Task: estimate the DFT (PBEsol) result for the Ti-Pd compound Ti5Pd (Cmmm).
Answer: K_0 133 GPa

Task: estimate the r2SCAN meta-GGA result for Ga2SiSe (I-42d) (-0.5% biaxial strain in the (100) plane).
Answer: strain energy E_s 0.366 meV atom⁻¹ and average in-plane normal stress (+ tensile, − compressive) -0.510 GPa